DFT results

| compound | symmetry | method | net moment [μB per atom] |
|---|---|---|---|
| Mn2HTe | P21 | r2SCAN meta-GGA | 0.0 |
| rhombohedral BiCO$_3$ | #160 | rev-vdW-DF2 | 0.0 |